First-principles data

Crystal; Symmetry; Case; Method; Remark; Result; experiment
lead tin telluride (PbSnTe2); P4/mmm; (110) facet, 19.4 Å thick; PW91; -; computed band gap 0.68 eV; -
scandium aluminum nitride (ScAlN2); R-3m; (11-20) facet, 7.6 Å thick; LDA; -; computed band gap 0.41 eV; -
SnSi2N4; P21/m; Sb substituting for Si (site 2 of 2), 1 in 8; r2SCAN; -; "lattice constant a 8.034 Å; lattice parameter b 3.145 Å; unit cell dimension c 8.214 Å; average distance from the impurity site to the 4 nearest atoms 2.007 Å; ΔV/V (per-atom volumes) 4.380 %"; -
HfGeSi4N8; Pm; -; GFN1-xTB (tight binding); doubtful; direction-averaged hole mass m_h (harmonic mean) 3.603 m₀; -
tantalum molybdenum sulfide (TaMoS4); Pmmn; Se at the S position (Se_S) (next to 1 Mo and 2 Ta), 1 in every 16 substituted; PBE+D3(BJ); -; DOS near E_F (about ±0.4 eV) 0.433 states/eV per atom; -
spinel ZnCr2Se4; -; neutral missing Cr atom (v_Cr), vs. pure elements, 28 atoms/cell; PBE; -; defect formation energy 2.87 eV; -
rutile HfO2; P42/mnm; (001) surface, 9.7 Å film; vdW-DF-C09; -; E_vac − E_CBM 1.99 eV; HfO2 (phase not stated): electron affinity = 2.5 eV
rock-salt HfC; -; (110) facet, 13.0 Å thick; PBEsol; -; γ_surf 3.93 J/m^2; HfC (phase not stated): mean surface energy = 2.13 J/m² (1723 K, multiphase equilibrium)